Computed values

Crystal & Space group & Theory & Density of states within about 0.4 eV of the Fermi level [states/eV per atom] \\
\hline
ZrTa$_2$Pt$_2$Se$_{10}$ & P3m1, no. 156 & r²SCAN+D3(BJ)-ATM & 0.288 \\